Simulation summary

Within MACE-MPA-0+D3(BJ) (machine-learned potential), Cu2ZnCl4 (space group I-42m) (remark: without LO-TO splitting) is found to have a highest phonon wavenumber at q = 0 (without LO–TO splitting) of 278 1/cm.
Within r²SCAN, Ra2ErMoO6 (space group Fm-3m) (remark: doubtful: the cell isn't fully relaxed) is found to have a magnetic moment of 0.2 Bohr magnetons per atom.
tetragonal Be₂CdPbSe₄ (space group No. 82) was studied in HISS (remark: without LO-TO splitting), where its highest phonon wavenumber at q = 0 (without LO–TO splitting) equals 475 1/cm.
Within PBEsol, orthorhombic Hf₂CdN (space group No. 63) is found to have a bulk modulus of 148 GPa.
Within HSE06, VPdS2 (space group R-3m) is found to have a N(E) within ~0.2 eV of EF of 0.249 states/eV per atom and an average Fermi velocity of 5.296 10⁵ m/s.
Within r²SCAN, monoclinic MnHgCl₂ (space group No. 12) is found to have a polycrystalline transverse sound velocity of 1.160 km s⁻¹ and a Debye temperature derived from elastic moduli of 128.0 K.
rhombohedral ordered TlGaSe₁.₅Te₀.₅ (space group No. 160) was studied in rev-vdW-DF2 (remark: doubtful: it includes the strain energy of another functional's geometry), where its formation energy per atom equals -0.3 eV atom⁻¹.
Ti2W3N5 (space group P-6m2) was studied in r²SCAN, where its unit cell dimension a equals 2.865 Å, its unit-cell edge length c equals 14.01 Å, its mass per unit volume equals 11.96 g/cm3 and its ⟨dNN⟩ equals 2.149 Å.
Within r2SCAN+D4+SOC, trigonal Hg₃Cd₃SeTe₅ (space group No. 156) is found to have a volume of 34 Å³ per atom.
Within MS0, monoclinic Zr₄CO (space group No. 10) is found to have a formation energy per atom of -1.3 eV atom⁻¹.
rhombohedral SiSTe (space group No. 166) (+1.5% (0001) biaxial strain) was studied in optB86b-vdW, where its volume equals 23 Å³ per atom.
Within r²SCAN, monoclinic AuGaSe₂O₈ (space group No. 12) is found to have a static k value of 6.